Calculated properties

C12H12N2O4 (P-1)
functional: HSE06
calculated minimum direct band gap: 4.20 eV
calculated electronic band gap E_g with SOC included: 4.20 eV

Ba2Ag2TeSeF2 (P4mm)
functional: HSE06
calculated minimum direct band gap: 2.23 eV
calculated electronic band gap E_g with SOC included: 2.04 eV
calculated smallest direct gap including spin–orbit coupling (SOC): 2.04 eV